DFT results

formula, space group, case, method, remark, result, experiment
amorphous In-Zn-O with In:Zn = 1:2, -, "In atom (neighbours O at 2.05, 2.07, 2.08 and 2.30 Å; nearest metal Zn at 2.86 Å; 2.09 Å from the defect) at an O vacancy (charge +1; the missing O was bonded to 2 In and 1 Zn; nearest metals Zn at 1.7 Å, In at 2.1 Å, In at 2.1 Å, Zn at 2.9 Å and Zn at 3.2 Å)", HSE06 on r2SCAN geometries, not checked against measurements; a learned potential made the glass; this method's Ga and In couplings were 30 to 70% too small in two measured radicals; the isotropic part lacks core polarization; this form is never the stable one in HSE06, A_iso(¹¹⁵In) 751 MHz; ¹¹⁵In A-tensor principal value (smallest by absolute value) 700 MHz; intermediate-magnitude principal value of the ¹¹⁵In hyperfine tensor 701 MHz; strongest principal hyperfine coupling to the indium-115 nucleus 852 MHz, -
PH₂PH + H channel of gas-phase P₂H₄ dissociation, -, parent molecule: diphosphane, r2SCAN-D4//ωB97X-D3(BJ), not checked against measurements, BDE at 0 K 3.16 eV, -
monoclinic HfO₂, P2₁/c, -, optB88-vdW//rev-vdW-DF2, not checked against measurements, ΔHf -3.8 eV atom⁻¹, "formation enthalpy = -1113 kJ/mol, or -3.8457 eV/atom (monoclinic, 298 K)"
CSi, P6₃mc, "4H, loaded perpendicular to the (101̄0) planes, transverse cell dimensions clamped", RPBE, -, tensile Cauchy stress σ at a strain of 16.7% 46.5 GPa; tensile Cauchy stress σ at a strain of 18% 46.5 GPa; tensile Cauchy stress σ at a strain of 18.8% 45.2 GPa; tensile Cauchy stress σ at a strain of 19.5% 44.3 GPa; tensile Cauchy stress σ at a strain of 21% 39.0 GPa, -
O–Si bond scission of SiO* to O* + Si* over Ru(101̄1), -, -, rev-vdW-DF2, not checked against measurements, reaction energy at infinite separation of the adsorbed species -0.62 eV, -
CHOH(ads) → HCO(ads) + H(ads) on the W(110) surface, -, -, harmonic transition-state theory on r2SCAN+rVV10//rev-vdW-DF2, the same calculation in rev-vdW-DF2 missed its lab check on barriers, "decadic logarithm of the forward rate coefficient in s⁻¹ at 200 °C 7.2; decadic logarithm of the forward rate coefficient in s⁻¹ at 300 °C 8.3; decadic logarithm of the forward rate coefficient in s⁻¹ at 400 °C 9.0; log10(k_rev/s⁻¹) at 300 °C, per site at unit coverages -7.1", -
gaseous MgCp(NHMe), -, name: (cyclopentadienyl)(methylamido)magnesium, ωB97X-D3(BJ), -, Mg–C interatomic distance (central atom to ligand) 2.311 Å; d(Mg–N) 1.894 Å; θ(Cp-Mg-N) 179 degrees, -
dissociative ionization of gaseous Co(CO)(NO)(PF₃) by electron impact to give Co(CO)(PF₃) + NO⁺ + 2 e⁻, -, -, B2GP-PLYP-D3(BJ)//ωB97X-D3(BJ), not checked against measurements; the double hybrid and the other functionals disagree, reaction threshold energy from thermochemistry at 0 K 10.07 eV, -